With DFT (LDA), we obtain for PbAgCe in P6<sub>3</sub>mc a density of states within about 0.2 eV of the Fermi energy of 3.711 states/eV per atom, a degree of spin polarisation around E<sub>F</sub> of 91.54 % and a largest atomic spin magnetic moment of 0.864 Bohr magnetons.
With DFT (LDA), we obtain for the Rb<sub>3</sub>O<sub>4</sub>F (100) surface in I4/mmm (thickness t = 6.1 Å) a density of states within about 0.2 eV of the Fermi energy of 1.679 states/eV per atom.
With BEEF-vdW, we obtain for the PtRh<sub>3</sub>Ir<sub>3</sub> (0001) surface in R-3 (thickness t = 8.8 Å) a density of states within about 0.2 eV of the Fermi energy of 1.354 states/eV per atom.
Calculations on the CrV<sub>5</sub> (10-10) surface in P6<sub>3</sub>/mmc (thickness t = 8.5 Å) with DFT (r2SCAN) yield a density of states within about 0.2 eV of the Fermi energy of 1.063 states/eV per atom.
With DFT (r2SCAN), we obtain for the RhSrGe<sub>3</sub> (100) surface in I4mm (thickness t = 6.6 Å) a density of states within about 0.2 eV of the Fermi energy of 0.478 states/eV per atom.
With BLYP, we obtain for the Pd<sub>12</sub>W (001) surface in Im-3 (thickness t = 11.0 Å) a density of states within about 0.2 eV of the Fermi energy of 1.043 states/eV per atom.
Calculations on the Mo<sub>6</sub>WNb<sub>3</sub> (010) surface in P2<sub>1</sub>/m (thickness t = 4.5 Å) with hybrid DFT (HSE06) yield a density of states within about 0.2 eV of the Fermi energy of 0.916 states/eV per atom.
Calculations on the IrV<sub>8</sub> (100) surface in I4/mmm (thickness t = 17.8 Å) with DFT (r2SCAN) yield a density of states within about 0.2 eV of the Fermi energy of 1.081 states/eV per atom.
Calculations on the Y<sub>6</sub>Sb<sub>5</sub>Se (010) surface in C2/m (thickness t = 6.4 Å) with HSE03 yield a density of states within about 0.2 eV of the Fermi energy of 0.494 states/eV per atom.
Calculations on Ru<sub>2</sub>USi<sub>2</sub> in I4/mmm with DFT (LDA) (remark: not the ground state) yield a density of states within about 0.2 eV of the Fermi energy of 1.516 states/eV per atom, a degree of spin polarisation around E<sub>F</sub> of 55.41 % and a largest atomic spin magnetic moment of 1.340 Bohr magnetons. Experiment gives it an ordered moment of 0.03 μB (for U, approximate saturation moment).
Calculations on the RhIrW<sub>2</sub> (100) surface in I4/mmm (thickness t = 3.9 Å) with DFT (PBEsol) yield a density of states within about 0.2 eV of the Fermi energy of 0.945 states/eV per atom.
Calculations on IrMgGe in P4/nmm with DFT (LDA) yield a density of states within about 0.2 eV of the Fermi energy of 0.412 states/eV per atom.